DFT results

| Compound | Space group | System | Functional | Result |
|---|---|---|---|---|
| Li2BiCl5 | I4/m, No. 87 | - | SevenNet-l3i5+D3(BJ) (machine-learned potential) | lowest Γ-point phonon frequency excluding acoustic modes (imaginary reported as negative) -95.27 1/cm |
| 2H-NbS2 | P63/mmc, No. 194 | at 4 GPa | PBE+D3(BJ) | electronic density of states near the Fermi level (within about 0.2 eV) 0.842 states/eV per atom |